Simulation summary

DFT-PBEsol predicts that Hf2ZrTi2N5 (space group Imm2) has a lattice parameter along the a axis of 3.114 Å, a b of 4.422 Å, a c of 15.54 Å, a density of 9.529 g cm⁻³, a nearest-neighbor distance averaged over all atoms of 2.166 Å and a shortest nearest-neighbor distance of 2.095 Å.

DFT-PBEsol gives In3AsSb2 (space group Imm2) a lattice parameter along the a axis of 4.500 Å, a b of 13.49 Å, a c of 6.343 Å, a density of 5.717 g cm⁻³, a nearest-neighbor distance averaged over all atoms of 2.695 Å and a shortest nearest-neighbor distance of 2.634 Å.

DFT-r2SCAN predicts that a C atom occupying a N lattice site in Li2MnN2 (space group P-3m1) (4.17% C substitution) has a lattice parameter along the a axis of 3.009 Å, a c of 5.298 Å, an average distance from the impurity site to the 6 nearest atoms of 2.008 Å and an atomic volume change ΔΩ/Ω_0 of 0.505 %.

DFT-PBE gives an In atom occupying a Si lattice site in Si4Ge3C (space group P-43m) (on 1 of 16 sublattice sites) a lattice parameter along the a axis of 5.318 Å, an average distance from the dopant site to its nearest neighbor of 2.300 Å and an atomic volume change ΔΩ/Ω_0 of 1.975 %.